First-principles data

At the r2SCAN meta-GGA level, an O atom (bonded to 3 In; 2.78 Å from the defect) at an O vacancy (charge 0; the missing O was bonded to 3 In; nearest metals In at 1.6 Å, In at 1.9 Å, In at 2.3 Å, In at 3.3 Å and In at 3.5 Å) in amorphous In-Ga mixed oxide with a molar In-to-Ga ratio of 2:1 (remark: not checked against measurements; a learned potential made the glass; with the core hole its sign may differ) shows an initial-state ΔBE(O 1s) vs. the O mean in the defect-free film of -0.08 eV and a ΔEB(O 1s, initial state) with respect to the same site in the defect-free cell of -0.01 eV.
According to r2SCAN meta-GGA, an O atom (bonded to 2 Ga and 1 Zn; 2.98 Å from the defect) at interstitial H (charge +1; as a hydroxyl; nearest metals Ga at 2.3 Å, Ga at 2.3 Å, Zn at 2.4 Å, Ga at 2.7 Å and Zn at 3.0 Å) in amorphous Ga-Zn oxide (Ga:Zn = 1:1) (remark: not checked against measurements; a learned potential made the glass; includes a lasting rearrangement of the glass; without the cell's charged background, about 0.2 eV higher per unit of positive charge; with the core hole its sign may differ) has an initial-state ΔBE(O 1s) vs. the O mean in the defect-free film of -0.03 eV and a ΔEB(O 1s, initial state) with respect to the same site in the defect-free cell of -0.02 eV.
At the r2SCAN meta-GGA level, an O atom (bonded to 1 Ga and 3 Zn; 3.19 Å from the defect) at an O vacancy holding one H (charge -1; as H on metal; the missing O was bonded to 1 Ga and 3 Zn; nearest metals Zn at 1.7 Å, Ga at 2.1 Å, Zn at 2.5 Å, Zn at 2.8 Å and In at 2.8 Å) in In-Ga-Zn oxide (amorphous, 2:1:2 metal atomic ratio) (remark: not checked against measurements; a learned potential made the glass; it may ionize in a larger cell; metals trap two of the electrons, and in HSE06 such forms are almost never as stable as charge +1; without the cell's charged background, about 0.2 eV higher per unit of positive charge; with the core hole its sign may differ) shows an initial-state ΔBE(O 1s) vs. the O mean in the defect-free film of -0.85 eV and a ΔEB(O 1s, initial state) with respect to the same site in the defect-free cell of -0.49 eV.
According to r2SCAN meta-GGA, an O atom (bonded to 4 Zn; 3.11 Å from the defect) at an O vacancy holding one H (charge +1; as H on metal; the missing O was bonded to 4 Zn; nearest metals Zn at 1.7 Å, Zn at 2.0 Å, Zn at 2.2 Å, Zn at 2.7 Å and Zn at 3.2 Å) in amorphous Ga-Zn oxide (Ga:Zn = 1:2) (remark: not checked against measurements; a learned potential made the glass; without the cell's charged background, about 0.2 eV higher per unit of positive charge; with the core hole its sign may differ) has an initial-state ΔBE(O 1s) vs. the O mean in the defect-free film of 0.21 eV and a ΔEB(O 1s, initial state) with respect to the same site in the defect-free cell of -0.01 eV.
At the r2SCAN meta-GGA level, an O atom (bonded to 1 In, 1 Ga and 2 Zn; 2.68 Å from the defect) at an O vacancy with one H 2.3 Å away (charge -1; as H on metal; the missing O was bonded to 1 Ga and 3 Zn; the metals nearest to the vacant site are Ga at 1.5 Å, Zn at 1.7 Å, Zn at 1.7 Å, Zn at 2.6 Å and In at 3.4 Å) in In-Ga-Zn oxide (amorphous, 1:3:6 metal atomic ratio) (remark: not checked against measurements; a learned potential made the glass; metals trap two of the electrons, and in HSE06 such forms are almost never as stable as charge +1; without the cell's charged background, about 0.2 eV higher per unit of positive charge; with the core hole its sign may differ) shows an initial-state ΔBE(O 1s) vs. the O mean in the defect-free film of -0.17 eV and a ΔEB(O 1s, initial state) with respect to the same site in the defect-free cell of -0.16 eV.
At the r2SCAN meta-GGA level, an O atom (bonded to 2 Ga and 2 Zn; 2.82 Å from the defect) at interstitial H (charge -1; as a hydroxyl; nearest metals Ga at 2.4 Å, Zn at 2.5 Å, Zn at 2.5 Å, Ga at 2.6 Å and Ga at 2.7 Å) in amorphous Ga-Zn oxide (Ga:Zn = 5:1) (remark: not checked against measurements; a learned potential made the glass; metals trap two of the electrons; includes a lasting rearrangement of the glass; without the cell's charged background, about 0.2 eV higher per unit of positive charge; with the core hole its sign may differ) shows an initial-state ΔBE(O 1s) vs. the O mean in the defect-free film of 0.23 eV and a ΔEB(O 1s, initial state) with respect to the same site in the defect-free cell of -0.01 eV.
At the r2SCAN meta-GGA level, an O atom (bonded to 3 Ga; 3.43 Å from the defect) at interstitial H (charge -1; as H on metal; nearest metals Zn at 1.6 Å, In at 1.9 Å, Zn at 2.5 Å, Ga at 3.5 Å and Ga at 3.5 Å) in amorphous InGaZnO4 (remark: not checked against measurements; a learned potential made the glass; usually not the lowest form at this charge; without the cell's charged background, about 0.2 eV higher per unit of positive charge; with the core hole its sign may differ) shows an initial-state ΔBE(O 1s) vs. the O mean in the defect-free film of 0.17 eV and a ΔEB(O 1s, initial state) with respect to the same site in the defect-free cell of -0.33 eV.
At the r2SCAN meta-GGA level, an O atom (bonded to 2 In and 1 Ga; 3.95 Å from the defect) at interstitial H (charge -1; as a hydroxyl; nearest metals In at 2.5 Å, In at 2.5 Å, In at 2.5 Å, Ga at 2.9 Å and Ga at 3.1 Å) in amorphous In-Ga oxide (In:Ga = 1:2) (remark: not checked against measurements; a learned potential made the glass; metals trap two of the electrons, and in HSE06 such forms are almost never as stable as charge +1; includes a lasting rearrangement of the glass; without the cell's charged background, about 0.2 eV higher per unit of positive charge; with the core hole its sign may differ) shows an initial-state ΔBE(O 1s) vs. the O mean in the defect-free film of 0.00 eV and a ΔEB(O 1s, initial state) with respect to the same site in the defect-free cell of 0.13 eV.
According to r2SCAN meta-GGA, an O atom (bonded to 2 In and 2 Zn; 2.92 Å from the defect) at interstitial H (charge -1; as H on metal; nearest metals Zn at 1.6 Å, Ga at 1.8 Å, In at 3.1 Å, In at 3.3 Å and In at 3.3 Å) in amorphous In-Ga-Zn oxide (In:Ga:Zn = 3:1:1) (remark: not checked against measurements; a learned potential made the glass; usually not the lowest form at this charge; without the cell's charged background, about 0.2 eV higher per unit of positive charge; with the core hole its sign may differ) has an initial-state ΔBE(O 1s) vs. the O mean in the defect-free film of 0.05 eV and a ΔEB(O 1s, initial state) with respect to the same site in the defect-free cell of 0.20 eV.
At the r2SCAN meta-GGA level, an O atom (bonded to 2 In and 2 Zn; 3.87 Å from the defect) at an O vacancy with one H 3.4 Å away (charge -1; as H on metal; the missing O was bonded to 3 In and 1 Zn; the metals nearest to the vacant site are Zn at 1.6 Å, In at 1.9 Å, In at 1.9 Å, In at 2.8 Å and In at 3.4 Å) in amorphous In-Zn mixed oxide with a molar In-to-Zn ratio of 1:1 (remark: not checked against measurements; a learned potential made the glass; it may ionize in a larger cell; metals trap two of the electrons, and in HSE06 such forms are almost never as stable as charge +1; without the cell's charged background, about 0.2 eV higher per unit of positive charge; with the core hole its sign may differ) shows an initial-state ΔBE(O 1s) vs. the O mean in the defect-free film of 0.20 eV and a ΔEB(O 1s, initial state) with respect to the same site in the defect-free cell of -0.03 eV.
At the r2SCAN meta-GGA level, an O atom (bonded to 1 Ga and 2 Zn; 3.52 Å from the defect) at interstitial H (charge +1; as a hydroxyl; nearest metals Zn at 2.5 Å, Zn at 2.5 Å, Zn at 2.5 Å, Zn at 2.6 Å and Zn at 2.8 Å) in amorphous In-Ga-Zn oxide (In:Ga:Zn = 5:1:6) (remark: not checked against measurements; a learned potential made the glass; includes a lasting rearrangement of the glass; without the cell's charged background, about 0.2 eV higher per unit of positive charge; with the core hole its sign may differ) shows an initial-state ΔBE(O 1s) vs. the O mean in the defect-free film of -0.01 eV and a ΔEB(O 1s, initial state) with respect to the same site in the defect-free cell of -0.01 eV.
According to r2SCAN meta-GGA, an O atom (bonded to 2 In and 1 Ga; 3.29 Å from the defect) at an O vacancy (charge 0; the missing O was bonded to 1 In and 2 Ga; nearest metals Ga at 1.6 Å, In at 1.7 Å, Ga at 2.8 Å, Ga at 3.2 Å and Ga at 3.6 Å) in In-Ga-Zn oxide (amorphous, 2:3:1 metal atomic ratio) (remark: not checked against measurements; a learned potential made the glass; includes a lasting rearrangement of the glass; with the core hole its sign may differ) has an initial-state ΔBE(O 1s) vs. the O mean in the defect-free film of -0.08 eV and a ΔEB(O 1s, initial state) with respect to the same site in the defect-free cell of -0.15 eV.
At the r2SCAN meta-GGA level, an O atom (bonded to 2 In and 2 Zn; 3.37 Å from the defect) at an O vacancy holding two H (charge +2; as one H on metal and a hydroxyl; the missing O was bonded to 4 In; nearest metals In at 2.2 Å, In at 2.2 Å, In at 2.5 Å, Zn at 3.0 Å and In at 3.1 Å) in In-Ga-Zn oxide (amorphous, 2:1:3 metal atomic ratio) (remark: not checked against measurements; a learned potential made the glass; includes a lasting rearrangement of the glass; without the cell's charged background, about 0.2 eV higher per unit of positive charge; with the core hole its sign may differ) shows an initial-state ΔBE(O 1s) vs. the O mean in the defect-free film of 0.00 eV and a ΔEB(O 1s, initial state) with respect to the same site in the defect-free cell of 0.13 eV.
According to r2SCAN meta-GGA, an O atom (bonded to 2 In and 1 Ga; 3.78 Å from the defect) at an O vacancy holding two H (charge 0; as two H on metals; the missing O was bonded to 2 In, 1 Ga and 1 Zn; nearest metals Zn at 1.7 Å, Ga at 2.0 Å, In at 2.8 Å, In at 2.8 Å and In at 3.2 Å) in In-Ga-Zn oxide (amorphous, 3:2:1 metal atomic ratio) (remark: not checked against measurements; a learned potential made the glass; includes a lasting rearrangement of the glass; with the core hole its sign may differ) has an initial-state ΔBE(O 1s) vs. the O mean in the defect-free film of -0.32 eV and a ΔEB(O 1s, initial state) with respect to the same site in the defect-free cell of -0.26 eV.
At the r2SCAN meta-GGA level, an O atom (bonded to 2 In and 1 Ga; 3.26 Å from the defect) at interstitial H (charge +1; as a hydroxyl; nearest metals Ga at 2.4 Å, Ga at 2.4 Å, Ga at 2.8 Å, Zn at 3.0 Å and Ga at 3.1 Å) in In-Ga-Zn oxide (amorphous, 1:4:1 metal atomic ratio) (remark: not checked against measurements; a learned potential made the glass; without the cell's charged background, about 0.2 eV higher per unit of positive charge; with the core hole its sign may differ) shows an initial-state ΔBE(O 1s) vs. the O mean in the defect-free film of 0.22 eV and a ΔEB(O 1s, initial state) with respect to the same site in the defect-free cell of 0.02 eV.
At the r2SCAN meta-GGA level, an O atom (bonded to 4 Zn; 2.89 Å from the defect) at an O vacancy (charge +2; the missing O was bonded to 4 Zn; nearest metals Zn at 1.9 Å, Zn at 1.9 Å, Zn at 2.1 Å, Zn at 2.3 Å and Zn at 3.4 Å) in amorphous In-Zn mixed oxide with a molar In-to-Zn ratio of 1:5 (remark: not checked against measurements; a learned potential made the glass; includes a lasting rearrangement of the glass; without the cell's charged background, about 0.2 eV higher per unit of positive charge; with the core hole its sign may differ) shows an initial-state ΔBE(O 1s) vs. the O mean in the defect-free film of 0.31 eV and a ΔEB(O 1s, initial state) with respect to the same site in the defect-free cell of 0.34 eV.
According to r2SCAN meta-GGA, an O atom (bonded to 1 In and 3 Zn; 3.12 Å from the defect) at interstitial H (charge +1; as a hydroxyl; nearest metals Zn at 2.2 Å, Zn at 2.5 Å, In at 2.7 Å, In at 2.8 Å and Zn at 2.8 Å) in amorphous In-Zn mixed oxide with a molar In-to-Zn ratio of 1:3 (remark: not checked against measurements; a learned potential made the glass; without the cell's charged background, about 0.2 eV higher per unit of positive charge; with the core hole its sign may differ) has an initial-state ΔBE(O 1s) vs. the O mean in the defect-free film of 0.65 eV and a ΔEB(O 1s, initial state) with respect to the same site in the defect-free cell of 0.17 eV.
At the r2SCAN meta-GGA level, an O atom (bonded to 3 In; 2.92 Å from the defect) at an O vacancy with one H 3.8 Å away (charge -1; as H on metal; the missing O was bonded to 3 In; the metals nearest to the vacant site are In at 1.8 Å, In at 1.9 Å, In at 2.2 Å, In at 3.5 Å and In at 3.5 Å) in amorphous In2O3 (remark: not checked against measurements; a learned potential made the glass; it may ionize in a larger cell; metals trap two of the electrons, and in HSE06 such forms are almost never as stable as charge +1; without the cell's charged background, about 0.2 eV higher per unit of positive charge; with the core hole its sign may differ) shows an initial-state ΔBE(O 1s) vs. the O mean in the defect-free film of 0.10 eV and a ΔEB(O 1s, initial state) with respect to the same site in the defect-free cell of 0.21 eV.
According to r2SCAN meta-GGA, an O atom (bonded to 1 In and 2 Ga; to 2 In and 2 Ga without the defect; 2.60 Å from the defect) at an O vacancy holding two H (charge +2; as one H on metal and a hydroxyl; the missing O was bonded to 1 In, 2 Ga and 1 Zn; nearest metals Ga at 1.7 Å, Zn at 2.0 Å, In at 2.2 Å, Ga at 2.9 Å and In at 3.8 Å) in amorphous In-Ga-Zn oxide (In:Ga:Zn = 2:1:1) (remark: not checked against measurements; a learned potential made the glass; without the cell's charged background, about 0.2 eV higher per unit of positive charge; with the core hole its sign may differ) has an initial-state ΔBE(O 1s) vs. the O mean in the defect-free film of 0.00 eV and a ΔEB(O 1s, initial state) with respect to the same site in the defect-free cell of -0.42 eV.
At the r2SCAN meta-GGA level, an O atom (bonded to 2 Ga and 2 Zn; to 2 Ga and 1 Zn without the defect; 3.54 Å from the defect) at interstitial H (charge -1; as a hydroxyl; nearest metals Zn at 2.4 Å, Zn at 2.6 Å, Zn at 2.7 Å, Zn at 2.7 Å and Zn at 2.7 Å) in amorphous Ga-Zn mixed oxide with a molar Ga-to-Zn ratio of 1:5 (remark: not checked against measurements; a learned potential made the glass; metals trap two of the electrons, and in HSE06 such forms are almost never as stable as charge +1; includes a lasting rearrangement of the glass; without the cell's charged background, about 0.2 eV higher per unit of positive charge; with the core hole its sign may differ) shows an initial-state ΔBE(O 1s) vs. the O mean in the defect-free film of 0.38 eV and a ΔEB(O 1s, initial state) with respect to the same site in the defect-free cell of -0.01 eV.
According to r2SCAN meta-GGA, an O atom (neighbours Ga at 1.83 Å (which has 4 O), Ga at 1.92 Å (3 O), In at 2.14 Å (6 O); 3.02 Å from the defect) at an O vacancy holding one H (charge -1; as H on metal; the missing O was bonded to 1 In and 2 Ga; nearest metals Ga at 1.3 Å, Ga at 1.8 Å, In at 2.4 Å, Ga at 3.1 Å and Ga at 3.6 Å) in amorphous In-Ga oxide (In:Ga = 1:5) (remark: not checked against measurements; a learned potential made the glass; the structure isn't a minimum in HSE06; it may ionize in a larger cell; metals trap two of the electrons, and in HSE06 such forms are almost never as stable as charge +1; without the cell's charged background, about 0.2 eV higher per unit of positive charge; with the core hole its sign may differ) has an initial-state ΔBE(O 1s) vs. the O mean in the defect-free film of -0.85 eV and a ΔEB(O 1s, initial state) with respect to the same site in the defect-free cell of -0.50 eV.
At the r2SCAN meta-GGA level, an O atom (bonded to 4 In; 3.93 Å from the defect) at an O vacancy with one H 3.1 Å away (charge -1; as H on metal; the missing O was bonded to 4 In; the metals nearest to the vacant site are In at 1.7 Å, In at 1.9 Å, In at 2.2 Å, In at 3.1 Å and In at 3.7 Å) in In-Ga-Zn oxide (amorphous, 10:1:1 metal atomic ratio) (remark: not checked against measurements; a learned potential made the glass; it may ionize in a larger cell; metals trap two of the electrons, and in HSE06 such forms are almost never as stable as charge +1; without the cell's charged background, about 0.2 eV higher per unit of positive charge; with the core hole its sign may differ) shows an initial-state ΔBE(O 1s) vs. the O mean in the defect-free film of 0.64 eV and a ΔEB(O 1s, initial state) with respect to the same site in the defect-free cell of 0.17 eV.
At the r2SCAN meta-GGA level, an O atom (bonded to 3 In and 1 Ga; 3.50 Å from the defect) at an O vacancy (charge +2; the missing O was bonded to 2 In and 1 Ga; nearest metals Ga at 2.3 Å, In at 2.5 Å, In at 2.5 Å, Ga at 2.6 Å and In at 2.9 Å) in amorphous In-Ga oxide (In:Ga = 3:1) (remark: not checked against measurements; a learned potential made the glass; without the cell's charged background, about 0.2 eV higher per unit of positive charge; with the core hole its sign may differ) shows an initial-state ΔBE(O 1s) vs. the O mean in the defect-free film of 0.69 eV and a ΔEB(O 1s, initial state) with respect to the same site in the defect-free cell of 0.29 eV.
According to r2SCAN meta-GGA, an O atom (bonded to 1 In and 3 Zn; 3.19 Å from the defect) at an O vacancy (charge +2; the missing O was bonded to 4 In; nearest metals In at 2.3 Å, In at 2.4 Å, In at 2.5 Å, In at 2.8 Å and Zn at 3.4 Å) in amorphous In-Zn mixed oxide with a molar In-to-Zn ratio of 2:1 (remark: not checked against measurements; a learned potential made the glass; without the cell's charged background, about 0.2 eV higher per unit of positive charge; with the core hole its sign may differ) has an initial-state ΔBE(O 1s) vs. the O mean in the defect-free film of 0.39 eV and a ΔEB(O 1s, initial state) with respect to the same site in the defect-free cell of 0.21 eV.
At the r2SCAN meta-GGA level, an O atom (bonded to 3 In and 1 Zn; 3.31 Å from the defect) at interstitial H (charge -1; as H on metal; nearest metals In at 1.9 Å, In at 2.0 Å, Zn at 2.8 Å, In at 2.9 Å and Zn at 3.1 Å) in amorphous In-Zn mixed oxide with a molar In-to-Zn ratio of 1:2 (remark: not checked against measurements; a learned potential made the glass; usually not the lowest form at this charge; without the cell's charged background, about 0.2 eV higher per unit of positive charge; with the core hole its sign may differ) shows an initial-state ΔBE(O 1s) vs. the O mean in the defect-free film of 0.35 eV and a ΔEB(O 1s, initial state) with respect to the same site in the defect-free cell of 0.05 eV.
According to r2SCAN meta-GGA, an O atom (bonded to 2 In and 1 Ga; 2.43 Å from the defect) at an O vacancy with one H 2.4 Å away (charge -1; as H on metal; the missing O was bonded to 1 In and 2 Ga; the metals nearest to the vacant site are Ga at 1.3 Å, In at 1.9 Å, Ga at 2.2 Å, Ga at 3.6 Å and In at 3.6 Å) in amorphous In-Ga mixed oxide with a molar In-to-Ga ratio of 1:1 (remark: not checked against measurements; a learned potential made the glass; metals trap two of the electrons, and in HSE06 such forms are almost never as stable as charge +1; without the cell's charged background, about 0.2 eV higher per unit of positive charge; with the core hole its sign may differ) has an initial-state ΔBE(O 1s) vs. the O mean in the defect-free film of -0.11 eV and a ΔEB(O 1s, initial state) with respect to the same site in the defect-free cell of -0.24 eV.
At the r2SCAN meta-GGA level, an O atom (bonded to 3 Ga and 1 Zn; to 2 Ga and 1 Zn without the defect; 3.94 Å from the defect) at an O vacancy (charge +2; the missing O was bonded to 2 Ga and 1 Zn; nearest metals Ga at 1.9 Å, Ga at 2.1 Å, Zn at 2.5 Å, Ga at 3.4 Å and Ga at 3.5 Å) in amorphous Ga-Zn mixed oxide with a molar Ga-to-Zn ratio of 2:1 (remark: not checked against measurements; a learned potential made the glass; without the cell's charged background, about 0.2 eV higher per unit of positive charge; with the core hole its sign may differ) shows an initial-state ΔBE(O 1s) vs. the O mean in the defect-free film of 0.90 eV and a ΔEB(O 1s, initial state) with respect to the same site in the defect-free cell of 0.80 eV.
According to r2SCAN meta-GGA, an O atom (bonded to 1 In, 1 Ga and 1 Zn; 3.66 Å from the defect) at interstitial H (charge -1; as a hydroxyl; nearest metals Ga at 2.4 Å, Zn at 2.6 Å, In at 3.0 Å, Ga at 3.1 Å and Ga at 3.5 Å) in In-Ga-Zn oxide (amorphous, 1:2:1 metal atomic ratio) (remark: not checked against measurements; a learned potential made the glass; it may ionize in a larger cell; metals trap two of the electrons, and in HSE06 such forms are almost never as stable as charge +1; without the cell's charged background, about 0.2 eV higher per unit of positive charge; with the core hole its sign may differ) has an initial-state ΔBE(O 1s) vs. the O mean in the defect-free film of -0.36 eV and a ΔEB(O 1s, initial state) with respect to the same site in the defect-free cell of 0.01 eV.
According to r2SCAN meta-GGA, an O atom (bonded to 3 In; 2.78 Å from the defect) at an O vacancy holding two H (charge +2; as one H on metal and a hydroxyl; the missing O was bonded to 4 In; nearest metals In at 2.1 Å, In at 2.3 Å, In at 2.5 Å, In at 2.6 Å and Ga at 3.3 Å) in In-Ga-Zn oxide (amorphous, 4:1:1 metal atomic ratio) (remark: not checked against measurements; a learned potential made the glass; without the cell's charged background, about 0.2 eV higher per unit of positive charge; with the core hole its sign may differ) has an initial-state ΔBE(O 1s) vs. the O mean in the defect-free film of 0.04 eV and a ΔEB(O 1s, initial state) with respect to the same site in the defect-free cell of 0.25 eV.
At the r2SCAN meta-GGA level, an O atom (bonded to 1 In, 1 Ga and 2 Zn; 2.64 Å from the defect) at an O vacancy holding one H (charge -1; as H on metal; the missing O was bonded to 2 In and 2 Zn; nearest metals Zn at 1.7 Å, Zn at 2.0 Å, In at 2.1 Å, In at 2.1 Å and In at 3.1 Å) in In-Ga-Zn oxide (amorphous, 1:1:2 metal atomic ratio) (remark: not checked against measurements; a learned potential made the glass; it may ionize in a larger cell; metals trap two of the electrons, and in HSE06 such forms are almost never as stable as charge +1; without the cell's charged background, about 0.2 eV higher per unit of positive charge; with the core hole its sign may differ) shows an initial-state ΔBE(O 1s) vs. the O mean in the defect-free film of 0.50 eV and a ΔEB(O 1s, initial state) with respect to the same site in the defect-free cell of 0.14 eV.